Simulation summary

Q: What does r2SCAN on HSE06 geometries give for the Si_{Hf}–Sr_{Hf} pair in monoclinic hafnium(IV) oxide in P2_1/c (defect charge -1, electron spin 1/2, point symmetry ~C1) (remark: this charge is never the stable one)?
A: The total spin-up minus spin-down population of the Hf atoms is -0.02 electrons, the total spin-up minus spin-down population of the O atoms is 1.02 electrons, the total spin-up minus spin-down population of the Si atoms is 0.00 electrons and the total spin-up minus spin-down population of the Sr atoms is 0.01 electrons.

Task: estimate the HSE result for the La_{Hf}–Mg_{Hf} pair in ordered Hf0.5Zr0.5O2 in Pc (polar orthorhombic phase, alternating Hf/Zr (001) layers, charge state 0, S = 1/2, approximately C1 symmetry) (remark: a lower, rearranged state exists).
Answer: total spin-up minus spin-down population of the Hf atoms -0.01 electrons, total spin-up minus spin-down population of the La atoms 0.00 electrons, total spin-up minus spin-down population of the Mg atoms 0.00 electrons, total spin-up minus spin-down population of the O atoms 1.03 electrons and total spin-up minus spin-down population of the Zr atoms -0.02 electrons